Calculated properties

We ran r²SCAN on AlCs2NaSb2 [Ibam] and found that its r²SCAN bandgap excluding SOC is 1.51 eV.
We ran r²SCAN on SrCeO3 [Pnma] and found that its r²SCAN bandgap excluding SOC is 2.58 eV.
We ran r²SCAN on C$_{15}$H$_9$NO$_3$ [P2$_1$] and found that its r²SCAN bandgap excluding SOC is 1.99 eV.
We ran r²SCAN on AgSbTeO$_6$ [P$\bar{3}$1c] and found that its r²SCAN bandgap excluding SOC is 0.70 eV.
We ran r²SCAN on LiAgPo [F-43m] and found that its r²SCAN bandgap excluding SOC is 0.18 eV.
We ran r²SCAN on C14H11BrClNO [P-1] and found that its r²SCAN bandgap excluding SOC is 2.28 eV.
We ran r²SCAN on CsLa$_2$AgS$_4$ [Cmcm] and found that its r²SCAN bandgap excluding SOC is 1.83 eV.
When PbIr4S8 [C2] is calculated with r²SCAN, the r²SCAN bandgap excluding SOC is 0.10 eV.
When BeGeBr$_4$ [Cmcm] is calculated with r²SCAN, the r²SCAN bandgap excluding SOC is 3.45 eV.
We ran r²SCAN on Rb3ScF6 [Fm-3m] and found that its r²SCAN bandgap excluding SOC is 7.07 eV.
We ran r²SCAN on C$_4$H$_6$NO$_5$Rh [P2$_1$/c] and found that its r²SCAN bandgap excluding SOC is 1.38 eV.
We ran r²SCAN on TiPdPb [F$\bar{4}$3m] and found that its r²SCAN bandgap excluding SOC is 0.44 eV.
When InNbF$_6$ [R$\bar{3}$] is calculated with r²SCAN, the r²SCAN bandgap excluding SOC is 3.07 eV.
When AgAlTe2 [Pmn21] is calculated with r²SCAN, the r²SCAN bandgap excluding SOC is 0.36 eV. Experimentally, AgAlTe2 (chalcopyrite, I-42d) has a band gap of 2.27 eV (direct).
When CaYIO6 [P-31c] is calculated with r²SCAN, the r²SCAN bandgap excluding SOC is 3.48 eV.
When Rb2TlAs [P21/m] is calculated with r²SCAN, the r²SCAN bandgap excluding SOC is 0.71 eV.